DFT results

crystal & system & theory & remark & ¹⁷O quadrupole coupling constant (C_Q) [MHz] & electric field gradient asymmetry parameter \\
\hline
a-InGaZnO$_4$ at a low density of 5.24 g/cm³ & O atom (bonded to 2 In and 1 Zn; 3.51 Å from the defect) at an O vacancy (charge 0; the missing O was bonded to 1 In, 1 Ga and 1 Zn; nearest metals In at 1.4 Å, Ga at 1.4 Å, Zn at 2.6 Å, Zn at 3.4 Å and Zn at 3.5 Å) & DFT (r2SCAN) & such values missed their lab check; a learned potential made the glass & 4.50 & 0.26 \\